Calculated properties

SevenNet-l3i5 (machine-learned potential) predicts that a Na2PtS2(100) slab [Cmc2_1] (film thickness 3.6 Å) has a γ_surf of 0.7 J/m^2.

DFT-HSE06 predicts that the (11-20) surface of BaYPt2P2 [P-3m1] (6.2 Å film) (remark: doubtful: it includes the strain energy of another functional's geometry) has a γ_surf of 1.2 J/m^2.

Stillinger-Weber (force field) predicts that a CdZn2Se2Te(11-20) slab [P3m1] (film thickness 8.4 Å) has a γ_surf of 0.8 J/m^2.

DFT-r2SCAN gives an α-WO3(101) slab [P4/ncc] (film thickness 11.0 Å) (remark: doubtful: it includes the strain energy of another functional's geometry) a γ_surf of 2.6 J/m^2.

DFT-HSE06 gives the (110) surface of Nb5S2 [I4/mmm] (11.8 Å film) (remark: doubtful: it includes the strain energy of another functional's geometry) a γ_surf of 1.6 J/m^2.

DFT-r2SCAN gives a Fr2NiCl6(110) slab [Fm-3m] (film thickness 10.9 Å) a γ_surf of 0.1 J/m^2.

LDA (VWN) gives the (100) surface of Rh8Sn [I4/mmm] (8.1 Å film) (remark: doubtful: it includes the strain energy of another functional's geometry) a γ_surf of 2.8 J/m^2.

DFT-PBEsol gives a SrZnGa2Sn(100) slab [Imm2] (film thickness 8.9 Å) a γ_surf of 0.7 J/m^2.

DFT-r2SCAN gives a Pd4NiAl5(110) slab [P4/mmm] (film thickness 4.2 Å) a γ_surf of 1.4 J/m^2.

DFT-HSE06 gives a Pb4SSe3(010) slab [C2/m] (film thickness 10.7 Å) a γ_surf of 0.4 J/m^2.

DFT-PBEsol predicts that an AuGeP2(110) slab [I-42d] (film thickness 3.9 Å) has a γ_surf of 0.7 J/m^2.

DFT-PBEsol predicts that a Ba2Sr8Mg(110) slab [C2/m] (film thickness 12.1 Å) has a γ_surf of 0.4 J/m^2.

DFT-r2SCAN predicts that the (100) surface of Nb8W2Mo [C2/m] (11.5 Å film) (remark: doubtful: it includes the strain energy of another functional's geometry) has a γ_surf of 3.1 J/m^2.

DFT-HSE06 predicts that a Ni7GaAs2(100) slab [I4/mmm] (film thickness 7.2 Å) (remark: doubtful: it includes the strain energy of another functional's geometry) has a γ_surf of 1.6 J/m^2.

DFT-r2SCAN gives a ZrCu2Si2(100) slab [I4/mmm] (film thickness 9.3 Å) a γ_surf of 1.8 J/m^2.

PET-OMat-S (machine-learned potential) gives an AgSbSe3(100) slab [C2/m] (film thickness 20.4 Å) a γ_surf of 0.2 J/m^2.

EAM (force field) gives the (010) surface of TiMo3 [Immm] (8.8 Å film) a γ_surf of 1.9 J/m^2.

PET-MAD-S 1.6 (machine-learned potential) gives an Y8IrZn2(110) slab [C2/m] (film thickness 4.8 Å) a γ_surf of 1.0 J/m^2.

SevenNet-l3i5 (machine-learned potential) gives an YGaF6(001) slab [Fm-3m] (film thickness 12.2 Å) a γ_surf of 0.7 J/m^2.

DFT-PBEsol predicts that a Heusler GdAu2In(110) slab (film thickness 7.3 Å) has a γ_surf of 1.0 J/m^2.

DFT-r2SCAN gives a VWMo2Si8(010) slab [Cmm2] (film thickness 11.7 Å) a γ_surf of 2.5 J/m^2.

DFT-r2SCAN predicts that a Ba5Mg4In4(101) slab [C2/m] (film thickness 9.4 Å) (remark: doubtful: the cells may differ in a second way, such as a distortion that only some of them made, so their differences needn't come from the stated change) has a γ_surf of 0.5 J/m^2.

PET-MAD-S 1.6 (machine-learned potential) gives a Pd2GeSi(110) slab [P4mm] (film thickness 14.5 Å) a γ_surf of 0.7 J/m^2.

AM05 predicts that the (0001) surface of PdAu3 [P63/mmc] (9.4 Å film) (remark: doubtful: it includes the strain energy of another functional's geometry) has a γ_surf of 1.3 J/m^2.

DFT-PBEsol predicts that a Ca2MgCu4(101) slab [I4/mcm] (film thickness 6.0 Å) has a γ_surf of 1.0 J/m^2.

AM05 gives the (001) surface of RbReO4 [I41/a] (13.0 Å film) a γ_surf of 0.1 J/m^2.

WC predicts that a ZrTiNbN3(110) slab [I4mm] (film thickness 6.6 Å) (remark: doubtful: it includes the strain energy of another functional's geometry) has a γ_surf of 1.6 J/m^2.

PET-MAD-S 1.6 (machine-learned potential) predicts that the (110) surface of NbW2Mo4 [Fmmm] (3.9 Å film) has a γ_surf of 3.2 J/m^2.

PET-MAD-S 1.6 (machine-learned potential) gives a KRhSe2(11-20) slab [R-3m] (film thickness 5.8 Å) a γ_surf of 0.8 J/m^2.

DFT-r2SCAN gives a FrAuSe(100) slab [Cmcm] (film thickness 14.6 Å) a γ_surf of 0.2 J/m^2.

DFT-r2SCAN predicts that a TiVO4(010) slab [P2_1/m] (film thickness 9.2 Å) has a γ_surf of 0.7 J/m^2.

PET-OMat-S (machine-learned potential) predicts that a WGe2(100) slab [Pnma] (film thickness 9.5 Å) has a γ_surf of 1.5 J/m^2.